Computed values

HSE06 run on Sc3Pd2Cu (P4/mmm), (110) surface, 6.9 Å film finished: density of states within about 0.2 eV of the Fermi energy = 0.581 states/eV per atom
r2SCAN run on tetragonal SnNbY (100) (P4/nmm), 4.2 Å thick (remark: doubtful) finished: density of states within about 0.2 eV of the Fermi energy = 1.261 states/eV per atom